DFT results

We ran r²SCAN on Ca2RuF8 (C2/m) and found that its modulus of the ruthenium nuclear quadrupole coupling e²Qq/h is 173 MHz and its Ru NQR frequency ν_NQR (highest line) is 51.9 MHz.
We ran r2SCAN+rVV10 on monoclinic CaBr₂·2H₂O (C2/m, no. 12) and found that its modulus of the oxygen nuclear quadrupole coupling e²Qq/h is 9.31 MHz, its O NQR frequency ν_NQR (highest line) is 2.57 MHz, its EFG Vzz (H) is 3.86 ×10²¹ V/m², its H quadrupolar asymmetry parameter ηQ is 0.13, its modulus of the hydrogen nuclear quadrupole coupling e²Qq/h is 0.267 MHz and its H NQR frequency ν_NQR (highest line) is 0.209 MHz.
We ran r²SCAN on orthorhombic ordered Hf₁.₅Zr₀.₅Al (Fmm2, no. 42) and found that its modulus of the aluminum nuclear quadrupole coupling e²Qq/h is 5.03 MHz and its Al NQR frequency ν_NQR (highest line) is 1.49 MHz.
We ran r²SCAN on ScCuZn (P-6m2) and found that its modulus of the copper nuclear quadrupole coupling e²Qq/h is 35.5 MHz, its Cu NQR frequency ν_NQR (highest line) is 17.7 MHz, its EFG Vzz (Zn) is 9.98 ×10²¹ V/m², its Zn quadrupolar asymmetry parameter ηQ is 0.00, its modulus of the zinc nuclear quadrupole coupling e²Qq/h is 29.5 MHz and its Zn NQR frequency ν_NQR (highest line) is 8.84 MHz.
We ran r2SCAN+rVV10 on orthorhombic Rb₂LiNbTe₄ (Fddd, no. 70) and found that its modulus of the lithium nuclear quadrupole coupling e²Qq/h is 0.059 MHz, its Li NQR frequency ν_NQR (highest line) is 0.030 MHz, its EFG Vzz (Nb) is 1.81 ×10²¹ V/m², its Nb quadrupolar asymmetry parameter ηQ is 0.85, its modulus of the niobium nuclear quadrupole coupling e²Qq/h is 14.0 MHz and its Nb NQR frequency ν_NQR (highest line) is 2.19 MHz.
We ran r2SCAN+rVV10 on monoclinic C₅H₁₂N₂O (C2/c, no. 15) and found that its modulus of the nitrogen nuclear quadrupole coupling e²Qq/h is 5.33 MHz and its N NQR frequency ν_NQR (highest line) is 4.04 MHz.
When CuMgAs2O7 (P21/c) is calculated with r2SCAN+U, the modulus of the magnesium nuclear quadrupole coupling e²Qq/h is 5.38 MHz and the Mg NQR frequency ν_NQR (highest line) is 1.55 MHz.
When monoclinic Na₂Sc₂TcO₆ (C2/m, no. 12) is calculated with r²SCAN, the modulus of the scandium nuclear quadrupole coupling e²Qq/h is 16.5 MHz, the Sc NQR frequency ν_NQR (highest line) is 3.52 MHz, the EFG Vzz (Tc) is -3.76 ×10²¹ V/m², the Tc quadrupolar asymmetry parameter ηQ is 0.99, the modulus of the technetium nuclear quadrupole coupling e²Qq/h is 11.7 MHz and the Tc NQR frequency ν_NQR (highest line) is 1.79 MHz.
When hexagonal ScCo₃Ge₂ (P6/mmm, no. 191) is calculated with r²SCAN, the modulus of the cobalt nuclear quadrupole coupling e²Qq/h is 46.2 MHz, the Co NQR frequency ν_NQR (highest line) is 9.18 MHz, the EFG Vzz (Ge) is -12.0 ×10²¹ V/m², the Ge quadrupolar asymmetry parameter ηQ is 0.12, the modulus of the germanium nuclear quadrupole coupling e²Qq/h is 57.0 MHz and the Ge NQR frequency ν_NQR (highest line) is 9.49 MHz.
When tetragonal Sr₂MgIn₁₂ (P4/nbm, no. 125) is calculated with r²SCAN, the modulus of the magnesium nuclear quadrupole coupling e²Qq/h is 1.52 MHz and the Mg NQR frequency ν_NQR (highest line) is 0.457 MHz.
We ran r2SCAN+rVV10 on rhombohedral Ba₃AcInS₆ (R3̄c, no. 167) and found that its modulus of the sulfur nuclear quadrupole coupling e²Qq/h is 9.67 MHz and its S NQR frequency ν_NQR (highest line) is 4.90 MHz.
When orthorhombic Sc₃CuS (Cmcm, no. 63) is calculated with r²SCAN, the modulus of the sulfur nuclear quadrupole coupling e²Qq/h is 0.802 MHz and the S NQR frequency ν_NQR (highest line) is 0.401 MHz.